1. amorphous B75H25 at 1.286 g/cm³: r2SCAN+rVV10 (remark: a learned potential made the glass) pressure (p) -2.0 GPa
2. non-crystalline Si0.221B0.324N0.456:H (32 at.% H, density 1.967 g/cm³): r2SCAN+rVV10 (remark: a learned potential made the glass) pressure (p) 2.1 GPa
3. non-crystalline Si0.118C0.882:H (15 at.% H, density 2.399 g/cm³): r2SCAN+rVV10 (remark: a learned potential made the glass) pressure (p) 3.2 GPa
4. non-crystalline SiC4 (density 2.629 g/cm³): r2SCAN+rVV10 (remark: a learned potential made the glass) pressure (p) 2.0 GPa
5. non-crystalline B0.421C0.274N0.305:H (5 at.% H, density 2.965 g/cm³): r2SCAN+rVV10 (remark: a learned potential made the glass; the glass is under strong stress) pressure (p) 14.1 GPa
6. non-crystalline B0.544N0.456:H (32 at.% H, density 2.618 g/cm³): r2SCAN+rVV10 (remark: a learned potential made the glass; the glass is under strong stress) pressure (p) 21.6 GPa
7. amorphous B50Si50 at 2.318 g/cm³: r2SCAN+rVV10 (remark: a learned potential made the glass) pressure (p) -2.9 GPa
8. non-crystalline silicon-carbon-oxygen-hydrogen (11 at.% Si, 69 at.% C, 7 at.% O and 13 at.% H, density 2.649 g/cm³): r2SCAN+rVV10 (remark: a learned potential made the glass) pressure (p) 7.2 GPa
9. amorphous Si59H34C7 at 2.000 g/cm³: r2SCAN+rVV10 (remark: a learned potential made the glass; the alloy has partly unmixed) pressure (p) 2.0 GPa
10. non-crystalline C:H (22 at.% H, density 1.854 g/cm³): r2SCAN+rVV10 (remark: a learned potential made the glass) pressure (p) 1.0 GPa
11. non-crystalline SiB0.065N0.234 (density 2.387 g/cm³): r2SCAN+rVV10 (remark: a learned potential made the glass) pressure (p) -1.2 GPa
12. amorphous C65Si35 at 2.462 g/cm³: r2SCAN+rVV10 (remark: a learned potential made the glass) pressure (p) -3.9 GPa
13. amorphous Si41N30B29 at 2.800 g/cm³: r2SCAN+rVV10 (remark: a learned potential made the glass) pressure (p) 4.9 GPa
14. amorphous B52N21H17Si10 at 1.729 g/cm³: r2SCAN+rVV10 (remark: a learned potential made the glass) pressure (p) -2.4 GPa
15. non-crystalline B0.884N0.116:H (31 at.% H, density 1.175 g/cm³): r2SCAN+rVV10 (remark: a learned potential made the glass) pressure (p) -0.5 GPa
16. non-crystalline Si0.85N0.15:H (20 at.% H, density 2.154 g/cm³): r2SCAN+rVV10 (remark: a learned potential made the glass) pressure (p) 0.3 GPa